DFT results

Within DFT (PBEsol), lonsdaleite-type Sn is found to have a density of states within about 0.2 eV of the Fermi level of 0.053 states/eV per atom.

Ti$_2$TaMo$_3$ (P3m1) was studied in r2SCAN meta-GGA, where its density of states within about 0.2 eV of the Fermi level equals 1.043 states/eV per atom, its Drude plasma energy (mean over directions) equals 5.033 eV, its Drude plasma energy (in the basal plane) equals 4.901 eV, its Drude plasma energy (along c) equals 5.287 eV, its resistivity times mean free path, ρλ (mean over directions) equals 8.419 10⁻¹⁶ Ω m² and its resistivity times mean free path, ρλ (in the basal plane) equals 8.520 10⁻¹⁶ Ω m².

In$_4$AlAs$_3$Sb$_2$ (R3m) was studied in r2SCAN+rVV10+SOC, where its density of states within about 0.2 eV of the Fermi level equals 0.018 states/eV per atom.

Pt$_5$ZnAl$_2$ (Cmmm) was studied in DFT (PBEsol), where its density of states within about 0.2 eV of the Fermi level equals 0.166 states/eV per atom, its shear modulus (Hill average) equals 95.47 GPa, its Young's modulus (Hill average) equals 251.4 GPa, its Poisson's ratio (Hill average) equals 0.317, its longitudinal speed of sound in a polycrystal equals 4.736 km/s and its transverse speed of sound in a polycrystal equals 2.453 km/s.

Within DFT-LDA, La2CuSi (Pmm2) (on the lattice of La2CuAl) is found to have a density of states within about 0.2 eV of the Fermi level of 0.783 states/eV per atom and a mean Fermi velocity of 2.340 10⁵ m/s.

Within DFT (PBEsol), TaNbSi$_3$C$_5$ (P3m1) (remark: doubtful: the average over energy may be far from the value at the Fermi level itself, and can even change the other way) is found to have a density of states within about 0.2 eV of the Fermi level of 0.354 states/eV per atom.

Mo$_2$WAl (Fm-3m) (fixed Ti$_2$WAl cell) was studied in r2SCAN meta-GGA, where its density of states within about 0.2 eV of the Fermi level equals 0.849 states/eV per atom, its mean Fermi velocity equals 4.266 10⁵ m/s, its Drude plasma energy (mean over directions) equals 5.351 eV and its resistivity times mean free path, ρλ (mean over directions) equals 8.446 10⁻¹⁶ Ω m².

Zr$_3$Ag$_2$PdAl$_3$ (P-62m) was studied in OFR2, where its density of states within about 0.2 eV of the Fermi level equals 0.485 states/eV per atom.

Within DFT (PBEsol), Mg$_4$IrRhSn$_2$ (P-6m2) is found to have a density of states within about 0.2 eV of the Fermi level of 0.402 states/eV per atom, a shear modulus (Hill average) of 42.94 GPa, a Young's modulus (Hill average) of 112.1 GPa, an elastic constant C11 of 185.5 GPa, an elastic constant C12 of 110.3 GPa and an elastic constant C13 of 43.80 GPa.

Within r2SCAN meta-GGA, NbPd2 (I4/mmm) is found to have a density of states within about 0.2 eV of the Fermi level of 0.619 states/eV per atom and a mean Fermi velocity of 3.648 10⁵ m/s.

SrAuIn$_2$Ge (I4mm) was studied in AM05, where its density of states within about 0.2 eV of the Fermi level equals 0.268 states/eV per atom.

NbS (P-6m2) (-2% (10-10) biaxial strain) was studied in DFT (PBEsol), where its density of states within about 0.2 eV of the Fermi level equals 0.569 states/eV per atom, its mean Fermi velocity equals 5.957 10⁵ m/s, its energy relative to the unstrained cell equals 14.74 meV/atom and its mean in-plane stress, positive in tension equals -7.786 GPa.

Within HSE06 hybrid DFT, Pd$_2$Au (I4/mmm) is found to have a density of states within about 0.2 eV of the Fermi level of 0.682 states/eV per atom and a mean Fermi velocity of 4.934 10⁵ m/s.

Within r2SCAN meta-GGA, CaPtAs (P-6m2) is found to have a density of states within about 0.2 eV of the Fermi level of 0.433 states/eV per atom, a Drude plasma energy (mean over directions) of 5.227 eV, a Drude plasma energy (in the basal plane) of 6.001 eV, a Drude plasma energy (along c) of 3.153 eV, a resistivity times mean free path, ρλ (mean over directions) of 14.00 10⁻¹⁶ Ω m² and a resistivity times mean free path, ρλ (in the basal plane) of 11.50 10⁻¹⁶ Ω m².

ZrNi$_2$B$_2$ (I4/mmm) was studied in HSE06 hybrid DFT, where its density of states within about 0.2 eV of the Fermi level equals 0.381 states/eV per atom.

Within WC, CaMgZnAl (F-43m) (P = 3 GPa) is found to have a density of states within about 0.2 eV of the Fermi level of 0.298 states/eV per atom and a mean Fermi velocity of 9.252 10⁵ m/s.